{"formula": "SrCu", "sg": "R-3m", "case": "-3% uniaxial strain along [0001]", "xc": "DFT-PBEsol", "density of electronic states g(E) within roughly 0.2 eV on either side of the Fermi level [states/eV per atom]": 0.566, "mean Fermi velocity ⟨vF⟩ [10⁵ m/s]": 4.686, "strain energy Es [meV per atom]": 2.867, "uniaxial stress (+ tensile, − compressive) [GPa]": -0.953}
{"formula": "ZnCN2", "sg": "R-3m", "xc": "vdW-DF-cx", "compression modulus [GPa]": 126}
{"formula": "Ga2SSe2", "sg": "Cc", "xc": "optB88-vdW", "hole eff. mass (directional harmonic avg.) [m0]": 0.515}
{"formula": "Li2PbGeSe2S2", "sg": "Fmm2", "xc": "DFT-HSE06", "heat of formation [eV per atom]": -0.86}
{"formula": "AgCuZnSiTe4", "sg": "I-4", "xc": "DFT-r2SCAN", "volume [A^3/atom]": 28.2}
{"formula": "Ta2NbGe6", "sg": "C222", "xc": "r²SCAN+rVV10", "density of electronic states g(E) within roughly 0.2 eV on either side of the Fermi level [states/eV per atom]": 0.377}
{"formula": "ordered Mg0.4Zn0.6S0.2Se0.8", "sg": "R3m", "xc": "DFT-PBEsol", "heat of formation [eV per atom]": -0.89}
{"formula": "AuReO4", "sg": "I-4", "xc": "MACE-MPA-0 (machine-learned potential)", "remark": "doubtful: it relaxed to a cell whose proportions differ from the given one's by over 8%", "heat of formation [eV per atom]": -1.16}
{"formula": "TiNb2Ta2N5", "sg": "P3m1", "xc": "DFT-r2SCAN", "density [g/cm3]": 10.42, "mean nearest-neighbour (NN) spacing [Å]": 2.203, "unit cell dimension a [Å]": 2.937, "unit cell dimension c [Å]": 14.20, "⟨d⟩ from the Ta site to its 6 NNs [Å]": 2.212}
{"formula": "HfSSe", "sg": "P3m1", "case": "-0.8% biaxial strain in the (0001) plane", "xc": "PBE0-1/3", "calculated band gap [eV]": 2.01}
{"formula": "Ba2SiO4", "sg": "I4/mmm", "xc": "DFT-r2SCAN", "remark": "doubtful: two programs disagree under PBEsol", "heat of formation [eV per atom]": -2.95, "measured": "Ba2SiO4 (Pnma): formation enthalpy = -2287.8 kJ/mol (298 K)"}
{"formula": "Pt5InGa", "sg": "P4/mmm", "xc": "DFT-PBEsol", "remark": "doubtful", "basal-plane resistivity due to electron-phonon scattering at 300 K [micro-ohm cm]": 18.88}